Computed values

Crystal & Space group & Method & Result \\
\hline
LaYMn2CSi2 & Cm, no. 8 & r2SCAN & ρ_calc 5.659 g/cc; average nearest-neighbour interatomic distance 2.188 Å; lattice constant a 10.95 Å; lattice constant b 3.996 Å; cell parameter along the c axis 7.064 Å; lattice parameter β (conventional cell) 129.6 ° \\
Mg2Pb & Fm-3m & r2SCAN & frequency of the lowest Γ-point optical mode (negative values denote imaginary frequencies) 176.3 cm-1 \\